First-principles data

1. rhombohedral SrGeF$_{6}$ [R$\bar{3}$]: DFT-LDA (remark: doubtful: it relaxed to a cell whose proportions differ from the given one's by over 8%) m$_{e}$* 0.65 m₀
2. tetragonal Ga$_{2}$In$_{4}$PtLa [P4/mmm], under biaxial strain of -3% in the (001) plane: PET-OMat-S (machine-learned potential) cell volume per atom 23.1 Å³/atom
3. trigonal Ga$_{2}$ZnS$_{4}$ [P$\bar{3}$m1]: vdW-DF computed energy gap 0.89 eV
4. monoclinic V$_{3}$Mg$_{2}$O$_{8}$ [C2/m]: GGA-PBEsol cell volume per atom 10.2 Å³/atom